DFT results

Crystal  Case  Method  Remark  Result
Zn cluster of 3 atoms on β-Si3N4(10-10) carrying 4.5 NH2/nm² and 4.5 NH/nm²  putative global minimum, unreacted with the surface  r2SCAN+rVV10  this method missed its lab check  binding energy per atom against isolated adatoms (positive if bound) 0.26 eV; energy to detach one atom as an isolated adatom 0.64 eV; energy per atom relative to the bulk metal 1.19 eV; binding energy per atom against free atoms (positive if bound) 0.50 eV
Au_2 cluster on 1L-MoSe2  putative global minimum, unreacted with the surface  r2SCAN+rVV10  this method missed its lab check  binding energy per atom against isolated adatoms (positive if bound) 0.92 eV; energy to detach one atom as an isolated adatom 1.84 eV; energy per atom relative to the bulk metal 1.86 eV; binding energy per atom against free atoms (positive if bound) 1.96 eV
W_5 supported on hydroxylated α-Al2O3 (0001) with 15.3 bridging OH/nm²  putative global minimum, unreacted with the surface  rev-vdW-DF2  the same calculation in r2SCAN+rVV10 missed its lab check; the intact adatom is only metastable; rests on an intact structure that is metastable against reacting with the surface  binding energy per atom against isolated adatoms (positive if bound) 3.99 eV
2-atom iron nucleus on the clean InP(110) surface  lowest-energy structure found, surface reactions included  rev-vdW-DF2  the same calculation in r2SCAN+rVV10 missed its lab check; an atom lies within the surface; the lowest form lies wholly beneath the top layer; it reacts with the surface, and a lower structure may well be missing  binding energy per atom against isolated adatoms (positive if bound) 0.14 eV; energy per atom relative to the bulk metal 1.01 eV; binding energy per atom against free atoms (positive if bound) 4.02 eV